Calculated properties

At the PBEsol at r²SCAN's lattice level, B on Al's site next to Ge on Al's site in wurtzite AlN (P63mc) (charge -1, Cs symmetry, local vibrational mode: the only one, mainly a stretch of N-B) shows a harmonic frequency of 1307 cm^-1.
At the r²SCAN on r²SCAN+rVV10 geometries level, one Ar atom in amorphous SnO2 (at one cell's bottleneck, in a ring of 5 Sn and 5 O atoms, centred 1.46 Å from the nearest atom of the undisturbed glass, closest contact Ar to O 2.46 Å) (remark: not checked against measurements; a learned potential made the glass; bonds of the glass change) shows a bottleneck energy of the easiest permeation path through the glass, relative to the permeant in vacuum of 4.31 eV and a percolation barrier for diffusion through the glass, measured from the deepest site of 2.95 eV.
According to LAK on r²SCAN geometries, cubic SrTiO3 (Pm-3m) doped with Y on 6.25% of the Sr sites (1.0×10²¹ cm⁻³) (neutral dopants arranged periodically, fixed undoped r2SCAN cell, without spin-orbit interaction) (remark: not checked against measurements; forms that distort the whole host were lower) has a Fermi energy above the conduction band edge for jellium doping of the pure host to the same electron density of 0.149 eV.
At the HSE06-D3//r²SCAN+rVV10 level, O2 adsorbed on unpassivated 4H-SiC(11-20) (0.93 intact molecules per nm²) (remark: the same calculation in r2SCAN+rVV10 missed its lab check) shows a ΔE_ads (negative means binding) of -2.45 eV.
According to optB86b-vdW, AbbA–BccB–CbbC–BaaB-stacked 4L GaSe (site order: bottom to top, uppercase = anion) (remark: not checked against measurements) has a mean on-site electrostatic potential of layer 2 with respect to that of layer 1 (layers labeled from the bottom) of -13.3 mV, a mean on-site electrostatic potential of layer 3 with respect to that of layer 2 (layers labeled from the bottom) of 1.2 mV and a mean on-site electrostatic potential of layer 4 with respect to that of layer 3 (layers labeled from the bottom) of -35.9 mV.
According to DD-PBE0 on HSE06 geometries, a defect pair of a Hf dopant on a Si site and a P dopant on a Si site in beta-silicon nitride (charge 0, spin 1/2, about C1 symmetry, nucleus: Si with 4 N at 1.73 to 1.74 Å, 4.61 Å from the atom with the most spin) (remark: this charge is never the stable one; the isotropic part lacks core polarization) has an A_iso(²⁹Si) of -62.3 MHz and a ²⁹Si anisotropic HFCC A_aniso (A∥ = A_iso + 2A_aniso) of -3.92 MHz.
According to r²SCAN+rVV10, rock salt ZnO with La on 4.17% of the cation sites and compensating vacancies on 2.08% of the cation sites (stress-free, one quasi-random Zn45La2O48 cell) has an effective coordination number of La of 5.8, a mean interatomic distance from La to its bonded neighbors of 2.359 angstrom, an effective coordination number of Zn of 5.7, a mean interatomic distance from Zn to its bonded neighbors of 2.121 angstrom, an effective coordination number of O of 5.5 and a mean interatomic distance from O to its bonded neighbors of 2.126 angstrom.
At the TASK on r²SCAN geometries level, GaAs (space group F-43m) doped with 6.9×10²⁰ cm⁻³ Hf occupying 3.12% of the Ga sublattice (neutral dopants arranged periodically, fixed undoped r2SCAN cell, without spin-orbit interaction) (remark: not checked against measurements) shows a doping-induced valence band edge shift (aligned at the host cores) of -0.102 eV, a remaining spectral weight at the top of the valence band of 95 %, a Hf contribution to the valence band maximum of 2.6 %, a valence band edge spin splitting (minority minus majority) of 0.016 eV, a dopant-induced CB edge shift (host-core reference) of 0.026 eV and an unfolded spectral weight of the conduction band minimum of 89 %.
At the CCSD(T)//ωB97X-D3(BJ) level, gaseous V(iPr)Cl3 (name: trichloro(isopropyl)vanadium) (remark: not checked against measurements; a large triples correction; this method's vertical and adiabatic electronic energies are in an impossible order, so at least one is poor) shows a VIE of 8.34 eV.
According to RPBE on r²SCAN geometries, a substitutional Cd dopant in silver (Fm-3m, no. 225) (remark: not checked against measurements) has a heat of solution of Cd from bulk cadmium of -0.12 eV.
According to DD-RSH-CAM, a Na dopant on a Ti site in cubic strontium titanate (Pm-3m, no. 221) has a trap level E_t − E_v (1+/3-) of 1.45 eV and a trap depth E_c − E_t (1+/3-) of 2.81 eV.
At the transition-state theory with Eckart tunneling on PBE0-D3(BJ)//ωB97X-D3(BJ) level, the gas-phase formation of MoH(CH2CHCH2)3 and AlH2(CH2CHCH2) from Mo(CH2CHCH2)4 and AlH3 via ligand exchange (remark: not checked against measurements; a lower saddle may exist; one step's saddle wasn't found in DFT; the pair may be trapped as a complex) shows a base-10 logarithm of the limiting high-pressure rate constant k_∞ in cm³ molecule⁻¹ s⁻¹ at 100 °C of -14.8, a base-10 logarithm of the limiting high-pressure rate constant k_∞ in cm³ molecule⁻¹ s⁻¹ at 200 °C of -14.4, a base-10 logarithm of the limiting high-pressure rate constant k_∞ in cm³ molecule⁻¹ s⁻¹ at 300 °C of -14.1 and a base-10 logarithm of the limiting high-pressure rate constant k_∞ in cm³ molecule⁻¹ s⁻¹ at 400 °C of -13.8.
At the optB88-vdW//rev-vdW-DF2 level, Si2H6 adsorbed on Ir(211) precovered with 1.6 hfac per nm² (1.82 nm² cell, hfac: hexafluoroacetylacetonate) (remark: the same calculation in rev-vdW-DF2 missed its lab check on clean surfaces; it may split as it lands) shows a binding energy to the surface (negative if bound) of -0.60 eV.
According to G0W0@ωB97X-D3(BJ)//ωB97X-D3(BJ), gaseous HfCl3(dmp) (name: trichloro(3-dimethylaminopropyl)hafnium) (remark: not checked against measurements) has a binding energy of the occupied level numbered 7 from the HOMO, degenerate sets counted once of 12.4 eV, a binding energy of the occupied level numbered 8 from the HOMO, degenerate sets counted once of 12.6 eV, a binding energy of the occupied level numbered 9 from the HOMO, degenerate sets counted once of 12.7 eV, a binding energy of the occupied level numbered 10 from the HOMO, degenerate sets counted once of 13.2 eV, a binding energy of the occupied level numbered 11 from the HOMO, degenerate sets counted once of 13.5 eV and a binding energy of the occupied level numbered 12 from the HOMO, degenerate sets counted once of 13.8 eV.
At the harmonic transition-state theory on RPBE//rev-vdW-DF2 level, the reaction SiH3CH3* → CH3* + SiH3* on Si-terminated MnP-type RhSi(011) (axes b < a < c) precovered with 4.4 PF3 per nm² (1.58 nm² cell) (remark: only an estimate, as no saddle converged; the reactant is unbound in this method, so this means little) shows a log₁₀ of the forward rate constant k_f (s⁻¹) at 200 °C of -19.2, a log₁₀ of the forward rate constant k_f (s⁻¹) at 300 °C of -13.8 and a log₁₀ of the forward rate constant k_f (s⁻¹) at 400 °C of -9.9.
According to transition-state theory with Eckart tunneling on PW6B95-D3(BJ)//ωB97X-D3(BJ), the gas-phase formation of Mo(CH3)3F3 and Al(CH3)2F from Mo(CH3)2F4 and Al(CH3)3 via ligand exchange (remark: not checked against measurements; a lower saddle may exist; overstated, as the saddle lies below the reactants; the pair may be trapped as a complex) has a base-10 logarithm of the limiting high-pressure rate constant k_∞ in cm³ molecule⁻¹ s⁻¹ at 100 °C of -11.4, a base-10 logarithm of the limiting high-pressure rate constant k_∞ in cm³ molecule⁻¹ s⁻¹ at 200 °C of -12.4, a base-10 logarithm of the limiting high-pressure rate constant k_∞ in cm³ molecule⁻¹ s⁻¹ at 300 °C of -12.9 and a base-10 logarithm of the limiting high-pressure rate constant k_∞ in cm³ molecule⁻¹ s⁻¹ at 400 °C of -13.3.